Calculated properties

As3Ge2Hg2P (C2)
functional: HSE06
remark: doubtful: it includes the strain energy of another functional's geometry
heat of formation: 0.0 eV/atom

CGa2NY6 (P4/mmm)
functional: WC+SOC
N(E) within ~0.2 eV of EF: 0.318 states/eV per atom

As4GeS8 (F-43m), at 4.5 GPa
functional: vdW-DF3-opt2
average volume per atom: 21 A^3/atom

MgNi5 (P-62m)
functional: MS-PBEl
calculated energy band gap: 0.0 eV